Computed values

compound & system & functional & remark & Bader charge of the attacked Al [e] & Bader charge of the leaving O [e] & Bader charge of the molecule's N [e] & Bader charge of the transferred H [e] \\
\hline
amorphous Al3O3N & reaction Al-O + NH3 → Al-NH2 + H-O of one molecule with one Al-O bond, at one 1.98 Å bond picked for a low transition state, with the attacked Al bonded to 4 O and 1 N, and the leaving O to 3 Al at angles of 89° and 138° to the bond, with the molecule beside it, before it reacts & r2SCAN+rVV10 & a learned potential made the glass; other bonds change too & 2.48 & -1.67 & -1.50 & 0.43 \\